Calculated properties

r2SCAN meta-GGA predicts that CaZnSiO4·H2O in Cc (at a temperature of 600 K) has a phonon frequency at 50% of cumulative κ_lat (grain size 100 nm) of 69 cm^-1 and a phonon frequency at 90% of cumulative κ_lat (grain size 100 nm) of 175 cm^-1.

r2SCAN meta-GGA predicts that AlScCO in R-3m (at a temperature of 600 K) has a phonon frequency at 50% of cumulative κ_lat (grain size 100 nm) of 151 cm^-1 and a phonon frequency at 90% of cumulative κ_lat (grain size 100 nm) of 386 cm^-1.

r2SCAN meta-GGA gives Cr4GaAgSe8 in F-43m (at a temperature of 600 K) a phonon frequency at 50% of cumulative κ_lat (grain size 100 nm) of 46 cm^-1 and a phonon frequency at 90% of cumulative κ_lat (grain size 100 nm) of 119 cm^-1.

r2SCAN+rVV10 gives titanium triselenide in P2_1/m (at a temperature of 300 K) a phonon frequency at 50% of cumulative κ_lat (grain size 100 nm) of 68 cm^-1 and a phonon frequency at 90% of cumulative κ_lat (grain size 100 nm) of 116 cm^-1.

r2SCAN+rVV10 gives Ba2GdCl7 in P21/c (at 300 K) a phonon frequency at 50% of cumulative κ_lat (grain size 100 nm) of 32 cm^-1 and a phonon frequency at 90% of cumulative κ_lat (grain size 100 nm) of 146 cm^-1.

r2SCAN+rVV10 predicts that gallium monosulfide in R3m (at a temperature of 300 K) has a phonon frequency at 50% of cumulative κ_lat (grain size 100 nm) of 88 cm^-1 and a phonon frequency at 90% of cumulative κ_lat (grain size 100 nm) of 145 cm^-1.

r2SCAN+rVV10 gives TiZrS6 in Pm (at a temperature of 300 K) a phonon frequency at 50% of cumulative κ_lat (grain size 100 nm) of 85 cm^-1 and a phonon frequency at 90% of cumulative κ_lat (grain size 100 nm) of 167 cm^-1.

r2SCAN meta-GGA predicts that Ru2CaBa3O9 in P-3m1 (at a temperature of 600 K) has a phonon frequency at 50% of cumulative κ_lat (grain size 100 nm) of 73 cm^-1 and a phonon frequency at 90% of cumulative κ_lat (grain size 100 nm) of 303 cm^-1.

r2SCAN+U gives inverse spinel copper cobaltite in Imma (at a temperature of 300 K) a phonon frequency at 50% of cumulative κ_lat (grain size 100 nm) of 120 cm^-1 and a phonon frequency at 90% of cumulative κ_lat (grain size 100 nm) of 285 cm^-1.

r2SCAN meta-GGA predicts that Tb3FeGaS7 in P63 (at 300 K) has a phonon frequency at 50% of cumulative κ_lat (grain size 100 nm) of 39 cm^-1 and a phonon frequency at 90% of cumulative κ_lat (grain size 100 nm) of 132 cm^-1.

r2SCAN+U predicts that MnGaMoO6 in P42nm (at 300 K) has a phonon frequency at 50% of cumulative κ_lat (grain size 100 nm) of 123 cm^-1 and a phonon frequency at 90% of cumulative κ_lat (grain size 100 nm) of 266 cm^-1.

r2SCAN+U gives cobalt metaborate in C2/c (at a temperature of 600 K) a phonon frequency at 50% of cumulative κ_lat (grain size 100 nm) of 202 cm^-1 and a phonon frequency at 90% of cumulative κ_lat (grain size 100 nm) of 709 cm^-1.

r2SCAN meta-GGA gives CrBeNd3S7 in P6_3 (at a temperature of 300 K) a phonon frequency at 50% of cumulative κ_lat (grain size 100 nm) of 48 cm^-1 and a phonon frequency at 90% of cumulative κ_lat (grain size 100 nm) of 175 cm^-1.

r2SCAN meta-GGA predicts that CdMgS2 in I-42d (at a temperature of 300 K) has a phonon frequency at 50% of cumulative κ_lat (grain size 100 nm) of 47 cm^-1 and a phonon frequency at 90% of cumulative κ_lat (grain size 100 nm) of 152 cm^-1.

r2SCAN meta-GGA predicts that SnB4S7 in Pmn21 (at 600 K) has a phonon frequency at 50% of cumulative κ_lat (grain size 100 nm) of 129 cm^-1 and a phonon frequency at 90% of cumulative κ_lat (grain size 100 nm) of 338 cm^-1.

r2SCAN meta-GGA gives rhodium(III) fluoride in R-3c (at a temperature of 600 K) a phonon frequency at 50% of cumulative κ_lat (grain size 100 nm) of 93 cm^-1 and a phonon frequency at 90% of cumulative κ_lat (grain size 100 nm) of 183 cm^-1.